{"compound": "hexagonal intermetallic BaSrRh6Zn4", "space_group": "P6/mmm", "method": "DFT-HSE06", "computed energy gap [eV]": 0.00}
{"compound": "tetragonal CaGe2PtSi", "space_group": "I4mm", "method": "r2SCAN+D3(BJ)-ATM", "electronic DOS in a window of about ±0.4 eV centered on the Fermi energy [states/eV per atom]": 0.299}
{"compound": "(100)-oriented tetragonal B2CRh2Y surface", "space_group": "I4/mmm", "system": "5.6 Å thick film", "method": "SevenNet-l3i5 (machine-learned potential)", "surface energy per unit area [J m-2]": 1.73}
{"compound": "orthorhombic gold indium antimonide (Au3In5Sb)", "space_group": "Imm2", "method": "DFT-HSE06", "remark": "doubtful: it includes the strain energy of another functional's geometry", "heat of formation [eV per atom]": -0.22}
{"compound": "tetragonal AgCuGeHgTe4", "space_group": "I-4", "system": "Te_Ge (q = 0), vs. pure elements, 32 atoms/cell", "method": "mBEEF", "remark": "doubtful: it includes the strain energy of another functional's geometry", "defect formation enthalpy ΔH_f [eV]": 1.26}
{"compound": "Ga5Al3Se7S", "space_group": "P3m1", "system": "P substituting for Se (site 3 of 7), 14.3% P", "method": "DFT (LDA)", "remark": "doubtful", "net spin magnetization integrated over the cell [μB]": 0.225, "largest local magnetic moment (spin contribution) [μB]": 0.058}
{"compound": "hexagonal yttrium germanide (Y5Ge3)", "space_group": "P6_3/mcm", "system": "Ag_Ge, 1-in-12 replacement", "method": "DFT-PBEsol", "substitution energy E_sub [eV]": 2.20}
{"compound": "Ru3Pt2Ag", "space_group": "Cm", "method": "PET-OMat-S (machine-learned potential)", "G_VRH [GPa]": 98.32, "Hill-averaged Young's modulus [GPa]": 256.9, "Poisson's ratio (Voigt–Reuss–Hill average)": 0.306, "longitudinal wave velocity of the polycrystalline aggregate [km s⁻¹]": 4.878, "transverse wave speed c_T in a polycrystalline solid [km s⁻¹]": 2.577, "elastic-constant Debye temperature T_D [K]": 347.9}